Simulation summary

Calculations on Al on Si's site in a stack of amorphous HfO2 and amorphous SiO2 between TiN(001) electrodes with 1.7 more O per nm² (9.9 Å from the electrode's outer plane at interface 2 (with the amorphous SiO2) and 0.9 Å from the boundary between the oxides, in the amorphous SiO2, at a site bonded to 4 O, 8.6×10¹³ per cm²) with DFT-HSE06 (remark: one site in one model) yield a defect charge state q at the Fermi level of the electrode of -1 e, a Bader electron transfer from the defect to the electrode of -0.40, a closest-neighbor bond length of the Al atom, to O of 1.710 Å and a Bader partial charge of Al of 2.58 e.